InZnNb4Hf4 (Cmmm, orthorhombic); BEEF-vdW; DOS near EF (about ±0.4 eV) 0.949 states/eV per atom; ΔE_mix vs. I4/mmm Hf2Nb2In and I4/mmm Hf2Nb2Zn 8.637 meV per atom